{"formula": "K3NaTh2Se6", "sg": "C2/m", "xc": "r²SCAN+rVV10", "electrons per atom (filled shells, K 3p)": 6.0, "band centre from the valence band top (filled shells, K 3p) [eV]": -13.08, "electrons per atom (filled shells, Th 6d)": 2.3, "electrons per atom (filled shells, Th 5f)": 0.6, "band centre from the valence band top (filled shells, Th 5f) [eV]": -1.04, "electrons per atom (filled shells, Se 4p)": 4.8}
{"formula": "TlMnInBr6", "sg": "P-31c", "xc": "r²SCAN+U+rVV10", "distance to the next valence band of its spin [eV]": 0.10}
{"formula": "K2Mo2O3(O2)4·4H2O", "sg": "P-1", "xc": "DFT-r2SCAN", "electrons per atom (filled shells, H 1s)": 0.4, "band centre from the valence band top (filled shells, H 1s) [eV]": -7.46}
{"formula": "Sr5P3F", "sg": "P6_3/mcm", "xc": "r²SCAN+rVV10", "electrons per atom (filled shells, P 3p)": 4.9, "band centre from the valence band top (filled shells, P 3p) [eV]": -1.83, "electrons per atom (filled shells, F 2p)": 5.8, "band centre from the valence band top (filled shells, F 2p) [eV]": -6.84}
{"formula": "Y4Mg3Cu", "sg": "P4/mmm", "xc": "DFT-r2SCAN", "mean Bader basin volume (Y) [Å³]": 22.0, "mean Bader basin volume (Mg) [Å³]": 29.7, "mean Bader basin volume (Cu) [Å³]": 29.9}
{"formula": "Cs2CdSnBr6", "sg": "Fm-3m", "xc": "r²SCAN+rVV10", "calculated least direct gap [eV]": 2.27, "calculated band gap with spin-orbit coupling [eV]": 1.42}
{"formula": "Np4PuS10", "sg": "I4/m", "xc": "DFT-r2SCAN", "electron mass (in the ab plane) [m_e]": 9.2, "electron mass (along c) [m_e]": 4.7}
{"formula": "HfRuIrIn", "sg": "F-43m", "case": "Ru-99 Mossbauer data", "xc": "DFT-r2SCAN", "isomer shift against Ru metal (Ru) [mm/s]": -0.57, "quadrupole coupling (Ru) [mm/s]": 0.00}